DFT results

Formula & Space group & System & experiment & Functional & Remark & Result \\
\hline
LuSc$_3$Ti$_2$Co$_6$ & #8 & - & - & MACE-MPA-0 (machine-learned potential) & - & shear modulus (Hill average) 50.80 GPa; Young's modulus (Hill average) 133.2 GPa; highest zone-centre vibration of the computed cell 262.7 cm⁻¹; energy of mixing from Sc2TiCo3 and Lu2TiCo3 in the Cmmm structure 6.025 meV/atom; Poisson's ratio (Hill average) 0.311; longitudinal speed of sound in a polycrystal 5.114 km/s \\
HfSiO4 & I41/amd & +1.5% shear strain between [110] and [001] & unstrained HfSiO4 (amorphous): band gap 6.0 eV & HSE06 & - & computed band gap 6.75 eV \\
TiZr$_2$N & #71 & - & - & r2SCAN & without LO-TO splitting & highest zone-center phonon 620 cm⁻¹ \\
W$_2$RuPt & #123 & - & - & PBEsol & - & formation energy -0.18 eV per atom \\